Calculated properties

triclinic LiCuHPS4 [#1] by SG4 (remark: doubtful: the cell and its end members may not have kept one structure) → mixing enthalpy with respect to P1 Cu2HPS4 and P1 Li2HPS4 -0.130 meV/atom